{"compound": "Zr₂GeSiO₈", "space_group": "I4̄", "system": "under uniaxial strain of -3.6% in the [001] direction", "method": "GGA-PBEsol", "total energy per atom referenced to zero strain [meV atom⁻¹]": 12.18, "longitudinal stress in uniaxial tension (+) or compression (−) [GPa]": -10.72}
{"compound": "cubic perovskite KTaO₃", "system": "+0.8% (111) biaxial strain", "method": "GGA-PBE", "total energy per atom referenced to zero strain [meV atom⁻¹]": 1.831, "half-trace of the in-plane stress tensor (compression negative) [GPa]": 2.837}
{"compound": "GaAlPSb", "space_group": "Pmm2", "system": "-1% (010) biaxial strain", "method": "PET-OMat-S+D3(BJ) (machine-learned potential)", "total energy per atom referenced to zero strain [meV atom⁻¹]": 2.234, "half-trace of the in-plane stress tensor (compression negative) [GPa]": -1.426}
{"compound": "WMo3S8", "space_group": "P-6m2", "system": "+2% biaxial strain in the (0001) plane, other dimensions held", "method": "PET-OMat-S+D3(BJ) (machine-learned potential)", "total energy per atom referenced to zero strain [meV atom⁻¹]": 11.45, "half-trace of the in-plane stress tensor (compression negative) [GPa]": 5.093}
{"compound": "ZrSiC₂", "space_group": "P3m1", "system": "-1% (0001) biaxial strain", "method": "GGA-PBEsol", "total energy per atom referenced to zero strain [meV atom⁻¹]": 2.791, "half-trace of the in-plane stress tensor (compression negative) [GPa]": -3.277}
{"compound": "HfSSe", "space_group": "P3m1", "system": "+3% shear, axes [0001] and [11̄00]", "method": "rev-vdW-DF2", "total energy per atom referenced to zero strain [meV atom⁻¹]": 0.711, "stress in shear [GPa]": 0.311}
{"compound": "Mo₃Ag", "space_group": "P2/m", "system": "+3% [100] uniaxial strain, lateral dimensions fixed", "method": "PET-MAD-S 1.6 (machine-learned potential)", "total energy per atom referenced to zero strain [meV atom⁻¹]": 12.73, "longitudinal stress in uniaxial tension (+) or compression (−) [GPa]": 8.099}
{"compound": "Y₂C₂IBr", "system": "atomically thin sheet, uniaxial strain of +1.5% in the sheet plane, transverse to the shortest primitive vector", "method": "GGA-PBE", "total energy per atom referenced to zero strain [meV atom⁻¹]": 0.801, "uniaxial stress (tension positive) [N/m]": 0.957}